Calculations on the reaction O-H* + HfCp2Cl2 → O-Hf(C5H5)2Cl* + HCl (HfCp2Cl2 = dichlorobis(cyclopentadienyl)hafnium) on amorphous Al2O3 with 7.2 OH per nm² (1.11 nm² cell) with rev-vdW-DF2//r2SCAN+rVV10 (remark: not checked against measurements; one patch of a glass that a learned potential made; the slab has a lower form) yield a reaction energy before product desorption, relative to the separated reactants of -0.74 eV, a ΔE_rxn (separated reactants → separated products) of -0.54 eV and an energy of desorption of the volatile product of 0.20 eV.